| crystal | system | method | nearest-neighbour distance from the molecule's C to surface Ru [Å] | maximum C-C bond elongation in the molecule upon adsorption [%] | sum of the Bader net atomic charges over the adsorbed molecule [e] |
|---|---|---|---|---|---|
| clean (0001) facet of Ru | 1-hexyne adsorbed, 1.01 nm² of surface per supercell | r2SCAN+rVV10 | 2.13 | 19 | -0.67 |